DFT results

Calculations on AgLu2C (R-3m) with mBEEF yield a formation energy of -0.35 eV/atom.
With hybrid DFT (HSE06), we obtain for Sn7C (Pm) a density of states within about 0.2 eV of the Fermi level of 0.135 states/eV per atom.